{"compound": "ordered InP0.25As0.25Sb0.5", "space_group": "R3m", "system": "+2% (0001) biaxial strain, out-of-plane dimension fixed", "method": "r2SCAN+rVV10", "remark": "doubtful", "density of states within about 0.2 eV of the Fermi energy [states/eV per atom]": 0.027}
{"compound": "Ni11NbPr", "space_group": "Imm2", "method": "GGA-PBE", "volume per atom [Å³ per atom]": 12.8}